Computed values

adsorbate-free β-Si3N4(10-10), etch step *NH + HBr(g) → Br (on 1 Si) + *NH-H (HBr splitting its H-Br bond; once the site has reacted with 1 HBr), 1.32 nm² slab model
functional: RPBE//r2SCAN+rVV10
remark: not checked against measurements; a barrierless path may exist; other bonds change too
back-reaction barrier: 3.48 eV

Si0.5Ge0.5(100)-(2×1), with one Cl on each dimer atom, etch step (*Ge)(*Si)SiCl2 → the surface without it + SiCl2(g) (SiCl2 leaving; once the site has reacted with 1 HCl), 1.22 nm² cell
functional: HSE06-D3(BJ)//r2SCAN+rVV10 with a ωB97M-V cluster correction
remark: r2SCAN+rVV10 missed its lab check on barriers; a lower path may exist; includes the strain of a crowded layer; one random arrangement of the alloy; the product is barely a minimum; the saddle may be that of another motion
reverse activation barrier relative to the adsorbed products: 0.14 eV

an O vacancy near the interface of amorphous HfO2 on amorphous SiO2, 0.3 Å into the amorphous HfO2 from interface 1, total charge 0, reaction: the O vacancy + H2 → 2 H on its cations
functional: HISS
remark: one path at one site in one model; the H2 is bound to the site; not checked against measurements
back-reaction barrier, Eb,rev: 1.59 eV

dangling bond on a silicon atom with two Si and one O nearest neighbors, in the vicinity of the interface of the Si(001)/SiO2/HfO2 stack, 0.5 Å into the Si from interface 4, the lower (001) face of Si against SiO2, total charge 0, reaction: Si-H + H2S → Si-SH + H2
functional: r²SCAN
remark: one path at one site in one model; the products have a lower arrangement; not checked against measurements
back-reaction barrier, Eb,rev: 1.03 eV
reaction energy, ΔE: 0.53 eV

host O atom near the interface of a-Al2O3 on a-In3GaZn2O8, 3.9 Å into the amorphous In3GaZn2O8 from interface 1, total charge +1, reaction: O-H → H on another O, sought towards the channel's middle
functional: HSE
remark: one path at one site in one model; may include a change elsewhere in the stack; more than one step, with one saddle converged; the products have a lower arrangement; not checked against measurements
back-reaction barrier, Eb,rev: 0.33 eV

low-cristobalite SiO2(101) with 4.9 single silanol groups per square nanometre, reaction O-Hf(NEtMe)3* + AcOH → O-Hf(NEtMe)2(OAc)* + HNEtMe (co-reactant's ligand exchange; following O-H* + Hf(NEtMe)4 → O-Hf(NEtMe)3* + HNEtMe; the grafted Hf is bonded to one O and one OH of the surface), lateral cell area of 1.63 nm²
functional: rev-vdW-DF2//r2SCAN+rVV10
remark: r2SCAN+rVV10 missed its lab check on barriers; a higher saddle may lie on the way; other bonds change too; the saddle may be that of another motion
Ea,rev (from adsorbed products): 1.42 eV

•N≡Ga3 center near the Si3N4 interface with polar Al0.25Ga0.75N surfaces, 0.9 Å into the Al0.25Ga0.75N from interface 2, the N face, (000-1), of Al0.25Ga0.75N against Si3N4, total charge 0, reaction: N-H + H′2 → N-H′ + HH′
functional: RPBE
remark: one path at one site in one model; an end point may not be fully relaxed; more than one step, with one saddle converged; the path dips below its end; not checked against measurements
back-reaction barrier, Eb,rev: 0.82 eV

Ge dangling bond with two Ge and one O back bonds near the Ge(001)/Al2O3 interface, 0.3 Å into the Ge from interface 2, the lower (001) face of Ge against Al2O3, total charge 0, reaction: Ge• + HF → Ge-F + H
functional: r2SCAN+rVV10
remark: one path at one site in one model; the released atom ends up bonded, not free; a doubtful saddle; no saddle lies above both ends; not checked against measurements
back-reaction barrier, Eb,rev: 0.23 eV